Calculated properties

Crystal  Case  Theory  Remark  Permittivity between fields of ±1 MV/cm (normal to the film)  Polarization induced by 1 MV/cm (normal to the film) [μC/cm²]  Energy density stored at 1 MV/cm (normal to the film) [J/cm³]
perovskite KTaO3  (110) film at 0% biaxial strain, space group Pm-3m, pseudocubic axes a ≤ b, single domain at 0 K and fixed strain  DFT (PBEsol)  the same calculation in r2SCAN+rVV10 missed its lab check; the soft mode is very sensitive to the pseudopotentials  170  14.99  5.60